Computed values

PW91 predicts that MoSiC2 [P6_3mc] (-2% (0001) biaxial strain) has a density of states within about 0.2 eV of the Fermi level of 0.415 states/eV per atom, an energy relative to the unstrained cell of 13.89 meV/atom and a mean in-plane stress, positive in tension of -9.528 GPa.

TPSS gives RuIr [P-6m2] a density of states within about 0.2 eV of the Fermi level of 0.961 states/eV per atom and a mean Fermi velocity of 5.121 10⁵ m/s.

GGA-PBEsol gives TaNi3 [Fm-3m] a density of states within about 0.2 eV of the Fermi level of 1.112 states/eV per atom and a mean Fermi velocity of 2.605 10⁵ m/s.

DFT-LDA gives CeOTe [P3m1] (-0.8% (11-20) biaxial strain) (remark: doubtful) a density of states within about 0.2 eV of the Fermi level of 0.736 states/eV per atom and a spin polarisation near the Fermi level of 19.06 %.